{"compound": "Mn2Co3Al", "space_group": "Cmmm, orthorhombic", "system": "(010) slab, 11.9 Å film", "method": "LDA", "density of states N(E) averaged over approximately E_F ± 0.2 eV [states/eV per atom]": 0.857, "spin polarization near the Fermi level [%]": 19.99, "largest local magnetic moment (spin contribution) [Bohr magnetons]": 2.935}
{"compound": "BaAg2Al", "space_group": "R-3m, rhombohedral", "system": "(11-20) slab, 11.4 Å film", "method": "HSE06", "density of states N(E) averaged over approximately E_F ± 0.2 eV [states/eV per atom]": 0.640}
{"compound": "CaLaSi2", "system": "slab model of the (001) surface, about 13 Å thick (on the ordered crystal's own axes)", "method": "PBEsol", "density of states N(E) averaged over approximately E_F ± 0.2 eV [states/eV per atom]": 0.482}
{"compound": "NaPdTl2F6", "space_group": "I4/mmm, tetragonal", "method": "r2SCAN", "density of states N(E) averaged over approximately E_F ± 0.2 eV [states/eV per atom]": 0.507}
{"compound": "ScTi2Ga4", "space_group": "I4/mmm, tetragonal", "system": "(101) slab, 16.6 Å film", "method": "HSE06", "density of states N(E) averaged over approximately E_F ± 0.2 eV [states/eV per atom]": 0.590}
{"compound": "ordered In0.5Ga0.5As", "space_group": "R-3m, rhombohedral", "method": "r2SCAN+SOC", "density of states N(E) averaged over approximately E_F ± 0.2 eV [states/eV per atom]": 0.520, "⟨v_F⟩ [10⁵ m/s]": 7.513}
{"compound": "Ta2NbCN2", "space_group": "P3m1, trigonal", "method": "r2SCAN", "density of states N(E) averaged over approximately E_F ± 0.2 eV [states/eV per atom]": 0.400}
{"compound": "La3RhPt2In3", "space_group": "P-62m, hexagonal", "system": "(10-10) slab, 6.6 Å film", "method": "r2SCAN+SOC", "density of states N(E) averaged over approximately E_F ± 0.2 eV [states/eV per atom]": 0.641}
{"compound": "Sr3Ga4", "space_group": "Immm, orthorhombic", "system": "(100) slab, 10.7 Å film", "method": "r2SCAN+D3(BJ)-ATM", "density of states N(E) averaged over approximately E_F ± 0.2 eV [states/eV per atom]": 0.703}
{"compound": "TiCoAl", "space_group": "Cmcm, orthorhombic", "system": "(100) slab, 7.7 Å film", "method": "MS-PBEl", "density of states N(E) averaged over approximately E_F ± 0.2 eV [states/eV per atom]": 0.529}
{"compound": "Nb4RhPt3", "space_group": "P4/mmm, tetragonal", "system": "(110) slab, 7.9 Å film", "method": "r2SCAN+SOC", "density of states N(E) averaged over approximately E_F ± 0.2 eV [states/eV per atom]": 1.045}
{"compound": "Hf5CuZn4", "space_group": "P4/mmm", "system": "(101) surface, 9.5 Å film", "method": "vdW-DF3-opt2", "density of states N(E) averaged over approximately E_F ± 0.2 eV [states/eV per atom]": 0.986}
{"compound": "TiV2Se6", "space_group": "C2/m, monoclinic", "method": "HSE06+D3(BJ)", "remark": "doubtful: the cells may be in different spin or electronic states, so their differences needn't come from the stated change", "density of states N(E) averaged over approximately E_F ± 0.2 eV [states/eV per atom]": 0.245, "spin polarization near the Fermi level [%]": 59.94, "largest local magnetic moment (spin contribution) [Bohr magnetons]": 1.566}
{"compound": "Y4AlCl5", "space_group": "C2/m, monoclinic", "method": "PBEsol", "density of states N(E) averaged over approximately E_F ± 0.2 eV [states/eV per atom]": 0.373, "Hill shear modulus [GPa]": 14.60, "Young's modulus E in the Hill approximation [GPa]": 35.81, "Hill-averaged Poisson ratio": 0.226, "v_L (polycrystal) [km/s]": 3.421, "v_t (polycrystal) [km/s]": 2.034}
{"compound": "CrRh4", "space_group": "I4/m, tetragonal", "system": "(110) slab, 12.6 Å film", "method": "r2SCAN", "remark": "doubtful", "density of states N(E) averaged over approximately E_F ± 0.2 eV [states/eV per atom]": 1.105, "spin polarization near the Fermi level [%]": 24.64, "largest local magnetic moment (spin contribution) [Bohr magnetons]": 2.926}
{"compound": "Ir2Ni", "space_group": "I4/mmm", "system": "(001) surface, 16.2 Å film", "method": "r2SCAN", "density of states N(E) averaged over approximately E_F ± 0.2 eV [states/eV per atom]": 1.289}
{"compound": "Nb5Cr4Fe", "space_group": "P4/mmm, tetragonal", "system": "(101) slab, 9.0 Å film", "method": "PBEsol", "remark": "doubtful", "density of states N(E) averaged over approximately E_F ± 0.2 eV [states/eV per atom]": 0.964, "spin polarization near the Fermi level [%]": 1.42, "largest local magnetic moment (spin contribution) [Bohr magnetons]": 2.885}
{"compound": "Zr6RuIn", "space_group": "R-3, rhombohedral", "system": "(10-10) slab, 7.0 Å film", "method": "r2SCAN", "density of states N(E) averaged over approximately E_F ± 0.2 eV [states/eV per atom]": 1.165}
{"compound": "Pt (platinum)", "space_group": "Fm-3m, cubic", "system": "(110) slab, 9.7 Å film", "method": "r2SCAN+SOC", "density of states N(E) averaged over approximately E_F ± 0.2 eV [states/eV per atom]": 1.626}
{"compound": "MgHfNiCu", "space_group": "F-43m, cubic", "system": "(110) slab, 6.6 Å film", "method": "SG4", "density of states N(E) averaged over approximately E_F ± 0.2 eV [states/eV per atom]": 0.606}
{"compound": "Y3AuZn2", "space_group": "P-3m1, trigonal", "system": "(10-10) slab, 13.0 Å film", "method": "HSE12", "density of states N(E) averaged over approximately E_F ± 0.2 eV [states/eV per atom]": 0.645}
{"compound": "NbPtCu", "system": "(11-20) film, about 9 Å thick, with Ni for the outermost Cu", "method": "LDA", "density of states N(E) averaged over approximately E_F ± 0.2 eV [states/eV per atom]": 0.896}
{"compound": "CoNi3Cu2", "space_group": "P4mm", "system": "(110) surface, 5.2 Å film", "method": "LDA", "remark": "doubtful", "density of states N(E) averaged over approximately E_F ± 0.2 eV [states/eV per atom]": 1.551, "spin polarization near the Fermi level [%]": -73.24}
{"compound": "Ir3Se2Te4", "space_group": "C2/m, monoclinic", "system": "(100) slab, 9.7 Å film", "method": "r2SCAN", "density of states N(E) averaged over approximately E_F ± 0.2 eV [states/eV per atom]": 0.531}
{"compound": "CaPtSi", "space_group": "P2_13, cubic", "system": "(001) slab, 9.5 Å film", "method": "PBEsol", "density of states N(E) averaged over approximately E_F ± 0.2 eV [states/eV per atom]": 0.589}
{"compound": "TiZn3", "space_group": "P6_3/mmc, hexagonal", "system": "(0001) slab, 6.4 Å film", "method": "MS0", "density of states N(E) averaged over approximately E_F ± 0.2 eV [states/eV per atom]": 0.734}
{"compound": "RhZn8", "space_group": "I4/mmm", "system": "(110) surface, 11.5 Å film", "method": "LDA", "remark": "doubtful", "density of states N(E) averaged over approximately E_F ± 0.2 eV [states/eV per atom]": 0.343}
{"compound": "Sc3Ir2Ga4", "space_group": "C2/m, monoclinic", "system": "(001) slab, 13.9 Å film", "method": "r2SCAN", "density of states N(E) averaged over approximately E_F ± 0.2 eV [states/eV per atom]": 0.524}
{"compound": "Zr4NbZn5", "space_group": "P4/mmm, tetragonal", "method": "optB88-vdW", "density of states N(E) averaged over approximately E_F ± 0.2 eV [states/eV per atom]": 0.586}
{"compound": "AuSn", "space_group": "Pnma", "system": "(100) surface, 17.3 Å film", "method": "HISS", "density of states N(E) averaged over approximately E_F ± 0.2 eV [states/eV per atom]": 0.369}
{"compound": "Sc2ZrCo3", "space_group": "P4/mmm", "system": "(110) surface, 8.8 Å film", "method": "r2SCAN+rVV10", "density of states N(E) averaged over approximately E_F ± 0.2 eV [states/eV per atom]": 0.601, "spin polarization near the Fermi level [%]": -3.62, "largest local magnetic moment (spin contribution) [Bohr magnetons]": 1.430}
{"compound": "MgVGe", "space_group": "P4/nmm, tetragonal", "method": "HSE06", "density of states N(E) averaged over approximately E_F ± 0.2 eV [states/eV per atom]": 0.422}